Computed values

* Zn4B6O12S [I-43m], (100) surface, ending in half a plane of B over 2 Zn: DFT (r2SCAN) outer atoms move out from slab middle (B) 0.35 Å